Simulation summary

| compound | case | theory | remark | result |
|---|---|---|---|---|
| O interstitial near SiO2 on polar-face 4H-SiC | 0.6 Å into the amorphous SiO2 from interface 2, the C face, (000-1), of 4H-SiC against SiO2, bonded to 1 C + 2 Si at charge +2, bonded to 2 Si at charge -2 | r²SCAN | one site in one model; its depth differs with its charge; the same calculation in HSE06 missed its lab check | U_eff (q = +1) -1.29 eV |
| Ga substituting for Si near the SiO2/GaN interfaces on both polar faces | interface 2, GaN (000-1) (N face)/amorphous SiO2, d = 2.0 Å into the SiO2, site bonded to 1 N + 3 O atoms | r²SCAN | one site in one model; involves a charge at which the stack's own anions bond to each other; the same calculation in HSE06 missed its lab check | U_eff (q = 0) 0.99 eV |
| O vacancy near the interfaces of HfO2 over SiO2 on Si(001) | 1.7 Å into amorphous SiO2 from interface 3 (second SiO2/HfO2 interface), site bonded to 2 Si | r²SCAN | one site in one model; not converged with the cell's size; the same calculation in HSE06 missed its lab check | U_eff (q = +1) -1.85 eV |
| oxygen interstitial near the heterointerface of an amorphous Al2O3 film on amorphous In3GaZn2O8 | d = 5.6 Å from interface 1 into a-Al2O3, first shell: 1 Al / 1 O (charge 0), 3 Al (charge -2) | HISS | one site in one model; the defect moves or rebonds away from this site; its depth differs with its charge; the same calculation in HSE06 missed its lab check | U_eff (q = -1) -0.49 eV |
| Ge on Hf's site near the interface of monoclinic HfO2(001) on amorphous SiO2 | in monoclinic HfO2, 0.5 Å from interface 2, at a 7-O coordinated site | HSE06 | one site in one model; includes a wider rearrangement of the stack; this method missed its lab check | U_eff (q = 0) 3.94 eV |
| Al vacancy near the pseudomorphic Al0.25Ga0.75N/GaN(0001) interface | in Al0.25Ga0.75N, 3.5 Å from interface 2 (GaN (000-1), N face, against Al0.25Ga0.75N), 4 N neighbours | r²SCAN | one site in one model; the same calculation in HSE06 missed its lab check | U_eff (q = -1) 0.39 eV; U_eff (q = -2) 0.38 eV |
| interstitial H near the interface of Si2N2O on Si(001) | 1.3 Å into the Si from interface 2, bonded to 2 Si at charge +1, bonded to 1 Si at charge -1 | HISS | one site in one model; the same calculation in HSE06 missed its lab check | U_eff (q = 0) -0.04 eV |
| Zn on Al's site near the interface of amorphous Al2O3 on amorphous InGa3Zn2O8 | 0.2 Å into the amorphous Al2O3 from interface 2, at a site bonded to 4 O | HSE06 | one site in one model; involves a charge at which the stack's own anions bond to each other; this method missed its lab check | U_eff (q = 0) -0.18 eV |
| near-interface oxygen vacancy in the a-Al2O3/SnO(001) stack | at a depth of 4.9 Å in amorphous Al2O3 from interface 2, 3-fold coordinated by Al | r2SCAN+rVV10 | one site in one model; a lower structure may be missing; the same calculation in HSE06 missed its lab check | U_eff (q = +1) -0.97 eV |
| oxygen interstitial near the heterointerface of an amorphous Al2O3 film on amorphous InGaZnO4 | 5.0 Å from interface 2 in a-Al2O3, bonded to 1 O for q = +2 and to 3 Al for q = -2 | HSE06 | one site in one model; not converged with the cell's size; its depth differs with its charge; this method missed its lab check | U_eff (q = +1) -0.07 eV; U_eff (q = 0) 1.53 eV; U_eff (q = -1) -0.55 eV |
| an O vacancy near the interface of amorphous SiO2 on β-Ga2O3(-201) | 1.2 Å into the β-Ga2O3 from interface 2, at a site bonded to 3 Ga + 1 Si | HSE06 | one site in one model; not converged with the cell's size; this method missed its lab check | U_eff (q = +1) -1.04 eV |
| a Ga vacancy near the interface of pseudomorphic In0.5Ga0.5As on InP(001) | 2.3 Å into the In0.5Ga0.5As from interface 1, at a site bonded to 4 As | HISS | one site in one model; the defect moves or rebonds away from this site; not converged with the cell's size; the same calculation in HSE06 missed its lab check | U_eff (q = +2) -0.71 eV; U_eff (q = +1) 1.17 eV; U_eff (q = 0) 0.13 eV; U_eff (q = -1) -0.81 eV; U_eff (q = -2) 0.54 eV |
| vacancy on the Ga site near the interface of Al2O3 and As-terminated In0.5Ga0.5As (001) | 8.4 Å deep in In0.5Ga0.5As at the lower interface 2, As-terminated In0.5Ga0.5As(001)/Al2O3, 4 As neighbours | TASK | one site in one model; the defect moves or rebonds away from this site; the same calculation in HSE06 missed its lab check | U_eff (q = -1) -0.40 eV |
| an interstitial O2 molecule in amorphous Ga-Zn oxide (Ga:Zn = 5:1) | at a site beside a void where it rests at charge 0 as a triplet O2 molecule, with O bonded to no metal, and O bonded to no metal | DD-PBE0 | a learned potential made the glass; not checked against measurements, and a related check on crystals missed; one site in one model | effective U parameter (correlation energy) -0.17 eV |
| V_Ga near the interface of Al2SiO5 with the (0001) face of GaN | 0.8 Å into the GaN from interface 1 (Ga-face (0001) GaN against Al2SiO5), site bonded to 3 N + 1 O | HISS | one site in one model; the defect moves or rebonds away from this site; includes a wider rearrangement of the stack; not converged with the cell's size; a broken-symmetry spin state; the same calculation in HSE06 missed its lab check | U_eff (q = +1) -0.29 eV |
| V_Ga close to the coherent Al0.5Ga0.5N/GaN(0001) heterointerface, Al0.5Ga0.5N strained to GaN | interface 2: N-polar GaN(000-1) against Al0.5Ga0.5N, site 4.2 Å into GaN with 4 N neighbours | HISS | one site in one model; the same calculation in HSE06 missed its lab check | U_eff (q = -1) 0.47 eV; U_eff (q = -2) 0.43 eV |